Simulation summary

| compound | theory | result |
|---|---|---|
| AlClI on Al-terminated Ni₂Al₃(101̄1) | rev-vdW-DF2 | shortest Al(adsorbate)–Al(surface) bond length 2.63 Å; shortest interfacial I–Al bond, adsorbate I to surface Al 2.77 Å; intramolecular Al–Cl bond length of the adsorbed species 2.13 Å; intramolecular Al–I bond length of the adsorbed species 2.79 Å |
| adsorbed Al(N(CH₃)₂)F on NiAl(100) with Al termination | rev-vdW-DF2 | shortest Al(adsorbate)–Al(surface) bond length 2.66 Å; shortest interfacial N–Al bond, adsorbate N to surface Al 1.99 Å; intramolecular Al–N bond length of the adsorbed species 1.99 Å; intramolecular C–N bond length of the adsorbed species 1.49 Å; intramolecular Al–F bond length of the adsorbed species 1.69 Å |